Simulation summary

[MACE-MPA-0 (machine-learned potential)] InGaAsSb (#59) (remark: doubtful): formation energy = -0.01 eV per atom
[PBEsol] La4AlSbSe2 (#10): density = 5.980 g/cm³, mean distance to the nearest neighbour = 3.078 Å, lattice constant a = 7.632 Å, lattice constant b = 4.319 Å, lattice constant c = 7.668 Å, β of the conventional cell = 108.7 °
[rev-vdW-DF2] ZnP2 (#160): density of states within about 0.2 eV of the Fermi level = 0.325 states/eV per atom, mean Fermi velocity = 9.375 10⁵ m/s
[HSE06] ZnMg4S2Se3 (#119): calculated band gap = 3.63 eV
[RPA@PBEsol] PdNi5B2 (#71) (remark: doubtful: it includes the strain energy of another functional's geometry): formation energy = -0.09 eV per atom
[HSE06] Ca2AuO2Cl (#166), biaxially strained by -1% in the (0001) plane (remark: doubtful: the k-points may have missed a band edge, or a crossing of bands): hole mass (harmonic mean over directions) = 0.765 m_e
[PBEsol] Fe5SbAs3 (#44), +2.25% shear deformation between [001] and [100]: net magnetic moment = 0.76 μB per atom
[PBEsol] Pb2SeTe (#166): volume = 30.8 Å³ per atom
[HSE06] Nb2Mn3Pt (#194): density of states within about 0.4 eV of the Fermi level = 0.566 states/eV per atom
[r2SCAN0] Ca6MoWO12 (#148), uniaxial strain ∥ [11-20]: +1%: calculated smallest direct gap = 5.155 eV
[HISS] CoSe2 (#12), pressure: 9 GPa: density of states within about 0.2 eV of the Fermi level = 0.136 states/eV per atom
[LDA] FeAgCu2 (I-4m2): volume = 12.3 Å³ per atom
[HSE06] Ta4Ru (#87): density of states within about 0.2 eV of the Fermi level = 0.483 states/eV per atom, shear modulus (Hill average) = 87.96 GPa, Young's modulus (Hill average) = 234.6 GPa, elastic constant C11 = 327.7 GPa, elastic constant C12 = 173.9 GPa, elastic constant C13 = 189.2 GPa
[MACE-MPA-0 (machine-learned potential)] YFeIrSi2 (#119), biaxially strained by -1% in the (001) plane: volume = 15.7 Å³ per atom
[r2SCAN] Ru2CoPt4Al (#123) (remark: not the ground state): net magnetic moment = 0.50 μB per atom
[MGGAC] BeCu2GeS4 (#82): onset of strong absorption (10 per μm) = 2.432 eV, reflectance at 589 nm = 25.00 %, refractive index at 589 nm = 3.000, extinction coefficient at 589 nm = 0.041, refractive index at 193 nm = 2.400, extinction coefficient at 193 nm = 1.316
[PET-MAD-S 1.6 (machine-learned potential)] Zr2C (#164), in the Ti2C lattice: elastic constant C11 = 439.0 GPa, elastic constant C12 = 154.1 GPa, elastic constant C13 = 153.3 GPa, elastic constant C33 = 420.6 GPa, elastic constant C44 = -25.91 GPa
[LDA] Kr (R-3m) (remark: doubtful: it includes the strain energy of another functional's geometry): energy relative to the hcp structure = 0.58 meV/atom
[r2SCAN+SOC] TaVSi (P-62m): density of states within about 0.2 eV of the Fermi level = 0.299 states/eV per atom, largest spin moment on one atom = 1.295 μB, largest orbital moment on one atom, in size = 0.017 μB
[HSE06] Sb2S3 (#167), pressure: 1.5 GPa: calculated band gap = 1.53 eV [observed: Sb2S3 (antimonite, Pnma) at ambient pressure: band gap 1.7 eV]
[HSE06] Tl2RuCl2Br4 (#12), biaxially strained by -2.25% in the (010) plane, cell otherwise fixed: largest spin moment on one atom = 1.606 μB
[AM05] Ga3Al5N7As (P3m1): density of states within about 0.4 eV of the Fermi level = 0.083 states/eV per atom
[r2SCAN0] SnGe3Se3Te (Amm2): calculated smallest direct gap = 1.173 eV, median energy of the optical transitions = 2.591 eV
[LDA] CoPtAg2Al4 (P4mm): density of states within about 0.2 eV of the Fermi level = 0.387 states/eV per atom, spin polarisation near the Fermi level = -11.89 %, largest spin moment on one atom = 0.458 μB
[r2SCAN+SOC] PuAl3 (Pm-3m): density of states within about 0.4 eV of the Fermi level = 0.932 states/eV per atom, largest spin moment on one atom = 5.003 μB, largest orbital moment on one atom, in size = 1.628 μB
[PET-OMat-S (machine-learned potential)] NaSr2Fe2N3 (#15), uniaxial strain ∥ [100]: -4.5%: volume = 16.0 Å³ per atom
[HSE06] MgInF5 (#71): calculated smallest direct gap = 6.530 eV, median energy of the optical transitions = 16.12 eV
[LDA (VWN)] HfFeRhIn (#216), in the HfFeRhAl lattice: net magnetic moment = 0.00 μB per atom
[r2SCAN] Zr2OsCo (#166), biaxially strained by +3% in the (110) plane, cell otherwise fixed (remark: not the ground state): density of states within about 0.4 eV of the Fermi level = 0.531 states/eV per atom, largest spin moment on one atom = 1.691 μB, energy relative to the unstrained cell = 35.31 meV/atom, mean in-plane stress, positive in tension = 10.23 GPa
[HISS+SOC] Nb16CuPt (#65), biaxially strained by +1.6% in the (010) plane: density of states within about 0.4 eV of the Fermi level = 0.782 states/eV per atom
[MACE-MPA-0 (machine-learned potential)] Sr3Cr2O8 (#166), uniaxial strain ∥ [0001]: +1.5%: energy relative to the unstrained cell = 1.186 meV/atom, uniaxial stress, positive in tension = 1.728 GPa
[HSE06] Ni2In-type SrF2: calculated band gap = 8.14 eV